Calculated properties

At the hybrid DFT (HSE06) level, K2NaLi3Ni2O4 (C222) shows a formation enthalpy of -1.3 eV per atom.
At the HSE03 level, the (10-10) face of Ni₂Ti (P6₃/mmc) (12.2 Å slab) (remark: doubtful: it includes the strain energy of another functional's geometry) shows a surface formation energy of 2.2 J m⁻².
According to hybrid DFT (HSE06), In₈N₃Sb₅ (Cm) has a mean density of states in a window of roughly ±0.4 eV centred on EF of 0.159 states/eV per atom.
According to N12, Co5NiPt2 (Amm2) (remark: doubtful: it includes the strain energy of another functional's geometry) has an energy of mixing ΔE_mix (reference states: Co₅Pt₃ and Co₅Ni₃, both in space group Cmmm) of 0.600 meV per atom.
According to HISS, a Zn_Al center (site 3 of 4) in Al₇Rh₂Ru₅ (P2/m) (on 1 of 14 sublattice sites) has a mean density of states in a window of roughly ±0.4 eV centred on EF of 0.348 states/eV per atom.
According to DFT (PBEsol), ZnCuPd₃ (Cmcm) has a lowest zone-centre optic mode frequency (negative when imaginary) of 102.8 cm^-1.
According to DFT (LDA), ZnGa2Te4 (I-42m) (remark: doubtful: it includes the strain energy of another functional's geometry) has a formation enthalpy of -0.3 eV per atom.
According to hybrid DFT (HSE06), a neutral V_Mg center (next to 2 La, 8 Mg and 2 Zn) in ZnLaMg₄ (Pmma) (supercell size: 24 atoms) has a mean density of states in a window of roughly ±0.4 eV centred on EF of 0.505 states/eV per atom.